γ-GaSe [R3m], sheet, 2 layers / LDA / electron affinity 4.13 eV; vs lab value: GaSe (phase not stated): electron affinity = 3.35 eV
trigonal InGaSb<sub>2</sub> [P3m1], (11-20) face, d<sub>slab</sub> = 8.9 Å / r2SCAN / electron affinity 3.81 eV
orthorhombic thallium iodide, 2D slab, 1-layer / rev-vdW-DF2 / electron affinity 2.66 eV; vs lab value: TlI (Cmcm): electron affinity = 3 eV
MoSSe [P3m1], sheet, 3 layers / r2SCAN+D3(BJ) (remark: doubtful) / electron affinity 3.87 eV
orthorhombic In<sub>3</sub>Ga<sub>2</sub>PAs<sub>4</sub> [Imm2], (100) face, d<sub>slab</sub> = 4.2 Å / LDA / electron affinity 4.06 eV
ilmenite NaSbO3 [R-3], (10-11) surface, 18.0 Å film / PBE0@PBE / electron affinity 3.91 eV
rhombohedral Al<sub>2</sub>NP [R3m], (11-20) face, d<sub>slab</sub> = 5.2 Å / PBEsol / electron affinity 4.44 eV
orthorhombic Ga<sub>3</sub>P<sub>2</sub>As [Imm2], (100) face, d<sub>slab</sub> = 7.8 Å / PBEsol / electron affinity 4.17 eV
monoclinic aluminum niobate, (001) face, d<sub>slab</sub> = 6.2 Å / PBEsol / electron affinity 3.15 eV
GeSe, sheet / PBEsol / electron affinity 3.37 eV
monoclinic Mg<sub>5</sub>ZnO<sub>6</sub> [C2/m], (100) face, d<sub>slab</sub> = 19.0 Å / PBEsol / electron affinity 1.82 eV
tetragonal GaAl<sub>4</sub>P<sub>5</sub> [I-4], (100) face, d<sub>slab</sub> = 8.6 Å / PBE / electron affinity 4.85 eV